First-principles data

Crystal & Symmetry & Theory & Result & experiment \\
\hline
ZnAl2O4 spinel & Fd-3m & DFT (r2SCAN) & isotropic Young's modulus 282 GPa; ν$_{iso}$ 0.280 & Young's modulus = 230 GPa (ceramic) \\
ReB$_{4}$ & P6$_{3}$/mmc, No. 194 & DFT (r2SCAN) & isotropic Young's modulus 578 GPa; ν$_{iso}$ 0.201; elastic modulus C$_{11}$ 601 GPa; elastic modulus C$_{12}$ 124 GPa; elastic modulus C$_{13}$ 121 GPa; elastic modulus C$_{33}$ 1055 GPa & - \\